Calculated properties

Formula, Symmetry, Case, Theory, Result
CaAl₂Te₄, No. 97, -, DFT (r2SCAN), high-frequency dielectric constant ε_∞ (r2SCAN) 7.24
CuSiB6, Cmce, -, DFT (r2SCAN), formation enthalpy 0.03 eV per atom
NaIn, No. 227, -, DFT (r2SCAN), bulk modulus B_0 28 GPa
ThRhP, I41md, -, DFT (r2SCAN), net magnetization 0.00 μB per atom
La₄P₃Se, No. 221, -, r²SCAN+rVV10, computed band gap E_g 0.00 eV
La3BiO4Br4, Pmm2, -, hybrid DFT (HSE06), computed minimum vertical gap between the valence and conduction bands 4.65 eV
Li₃Pt₂Sb₂, No. 166, NM calculation, DFT (r2SCAN), volume 17.5 Å3/atom
Y₂OS₂, No. 14, -, DFT (r2SCAN), "coherence fraction κ_C/(κ_P + κ_C) at room temperature from r2SCAN BTE calculations 8 %; ratio of largest to smallest principal lattice thermal conductivity at room temperature from the phonon Boltzmann equation at the r²SCAN level 1.36; lowest directional κ_L at room temperature (r2SCAN, phonon BTE) 3.36 W/mK; average phonon broadening relative to mode frequency at room temperature from the BTE with the r2SCAN functional 1.4 %; lattice contribution to the thermal conductivity at room temperature, maximized over direction (Boltzmann equation, r2SCAN functional) 4.57 W/mK; phonon mean free path at 50% cumulative lattice thermal conductivity at room temperature (BTE, r2SCAN) 36.4 nm"